A neutral Te vacancy in Na2TiTeO6 (space group R3) (40-atom cell) was studied in DSH, where its calculated highest occupied to lowest unoccupied eigenvalue gap equals 4.103 eV, its total spin moment per cell equals 6 Bohr magnetons and its largest local spin magnetic moment μ_spin equals 0.823 Bohr magnetons.

Within DFT-HSE06, the Si_Al defect (site 1 of 4) in ordered In₀.₅Al₀.₅As₀.₆₂₅Sb₀.₃₇₅ (space group Cm, No. 8) (25% Si substitution) is found to have a calculated highest occupied to lowest unoccupied eigenvalue gap of 0.000 eV.